{"formula": "YSc2Rh", "sg": "Cmcm", "xc": "r²SCAN", "orbital-resolved DOS at EF for Y 4d (eV⁻¹ per Y atom)": 1.21, "orbital-resolved DOS at EF for Sc 3d (eV⁻¹ per Sc atom)": 1.06, "orbital-resolved DOS at EF for Rh 4d (eV⁻¹ per Rh atom)": 0.20}
{"formula": "orthorhombic Co6NbTi5", "sg": "#71", "xc": "r²SCAN", "orbital-resolved DOS at EF for Ti 3d (eV⁻¹ per Ti atom)": 0.82, "orbital-resolved DOS at EF for Nb 4d (eV⁻¹ per Nb atom)": 1.34, "orbital-resolved DOS at EF for Co 3d (eV⁻¹ per Co atom)": 0.26}
{"formula": "orthorhombic AgInPt2", "sg": "#65", "xc": "r²SCAN", "orbital-resolved DOS at EF for Pt 5d (eV⁻¹ per Pt atom)": 0.28, "orbital-resolved DOS at EF for Ag 4d (eV⁻¹ per Ag atom)": 0.085, "orbital-resolved DOS at EF for In 5s (eV⁻¹ per In atom)": 0.041, "orbital-resolved DOS at EF for In 5p (eV⁻¹ per In atom)": 0.25}
{"formula": "tetragonal AlMoNbTi", "sg": "#99", "xc": "r²SCAN", "orbital-resolved DOS at EF for Ti 3d (eV⁻¹ per Ti atom)": 0.39, "orbital-resolved DOS at EF for Nb 4d (eV⁻¹ per Nb atom)": 0.59, "orbital-resolved DOS at EF for Mo 4d (eV⁻¹ per Mo atom)": 0.24, "orbital-resolved DOS at EF for Al 3p (eV⁻¹ per Al atom)": 0.17}
{"formula": "tetragonal GaRu4Ta3", "sg": "#123", "xc": "r²SCAN", "orbital-resolved DOS at EF for Ta 5d (eV⁻¹ per Ta atom)": 0.85, "orbital-resolved DOS at EF for Ru 4d (eV⁻¹ per Ru atom)": 0.75, "orbital-resolved DOS at EF for Ga 4s (eV⁻¹ per Ga atom)": 0.054, "orbital-resolved DOS at EF for Ga 4p (eV⁻¹ per Ga atom)": 0.15}
{"formula": "LaPdPtGe2", "sg": "P4/nmm", "xc": "r²SCAN", "orbital-resolved DOS at EF for La 5d (eV⁻¹ per La atom)": 0.67, "orbital-resolved DOS at EF for La 4f (eV⁻¹ per La atom)": 0.095, "orbital-resolved DOS at EF for Pd 4d (eV⁻¹ per Pd atom)": 0.35, "orbital-resolved DOS at EF for Pt 5d (eV⁻¹ per Pt atom)": 0.26, "orbital-resolved DOS at EF for Ge 4s (eV⁻¹ per Ge atom)": 0.064, "orbital-resolved DOS at EF for Ge 4p (eV⁻¹ per Ge atom)": 0.42}
{"formula": "CoRh2", "sg": "P-3m1", "xc": "r²SCAN", "orbital-resolved DOS at EF for Co 3d (eV⁻¹ per Co atom)": 0.85, "orbital-resolved DOS at EF for Rh 4d (eV⁻¹ per Rh atom)": 1.07}
{"formula": "tetragonal Mn2B", "sg": "I4/mcm", "xc": "r²SCAN", "orbital-resolved DOS at EF for Mn 3d (eV⁻¹ per Mn atom)": 0.40, "orbital-resolved DOS at EF for B 2p (eV⁻¹ per B atom)": 0.063}